Simulation summary

When B on C's site next to interstitial O in 4H-SiC (P63mc) (4H polytype, charge -1, on the C site with 4 Si at 1.89 Å) is calculated with r2SCAN (remark: such values missed their lab check), the initial-state chemical shift of the C 1s binding energy with respect to the defect-free host, averaged over 2 atoms located 2.8 Å from the center of the defect is -0.51 eV, the initial-state C 1s core-level binding energy shift relative to the pristine crystal for an atom 3.0 Å from the defect center is -0.90 eV, the initial-state ΔE_B(C 1s), defective minus perfect crystal, for a single atom 3.1 Å from the defect centre (lower signed value of 2 site types there) is -0.36 eV, the mean C 1s BE shift vs. defect-free bulk in the initial-state approximation (2 atoms 3.1 Å from the defect centre, higher-valued of 2 groups at this distance) is -0.27 eV, the initial-state chemical shift of the C 1s binding energy with respect to the defect-free host, averaged over 2 atoms located 3.4 Å from the center of the defect is -0.69 eV and the initial-state C 1s core-level binding energy shift relative to the pristine crystal for an atom 3.5 Å from the defect center is -0.41 eV.
When the magnesium–carbon complex (Mg_C–C_i) in diamond (carbon) (charge state -2) is calculated with r2SCAN (remark: such values missed their lab check), the initial-state C 1s core-level binding energy shift relative to the pristine crystal for an atom 0.4 Å from the defect center is -1.26 eV, the initial-state C 1s core-level binding energy shift relative to the pristine crystal for an atom 1.3 Å from the defect center is -1.82 eV, the initial-state ΔE_B(C 1s), defective minus perfect crystal, for a single atom 1.7 Å from the defect centre (lower signed value of 2 site types there) is -2.87 eV, the mean C 1s BE shift vs. defect-free bulk in the initial-state approximation (2 atoms 1.7 Å from the defect centre, higher-valued of 2 groups at this distance) is -0.72 eV, the initial-state C 1s core-level binding energy shift relative to the pristine crystal for an atom 2.0 Å from the defect center is -6.08 eV and the initial-state chemical shift of the C 1s binding energy with respect to the defect-free host, averaged over 2 atoms located 2.5 Å from the center of the defect is -1.17 eV.